Computed values

## [Sn(C2H9N2)(OH)(H2O)3]²⁺ in aqueous solution, roughly square pyramidal, singlet, ligand bound by 1 amine N, protonated at amine N; ligand, in any protonation state: ethylenediamine
ωB97M-V/SMD//B3LYP-D4 with no outer waters results
Wiberg bond order between tin and the ligand's amine nitrogen: 0.40
Sn-OH bond order (Wiberg): 0.60
WBI_min(Sn–OH2): 0.12
highest Wiberg bond index (WBI) between Sn and a coordinated water molecule: 0.22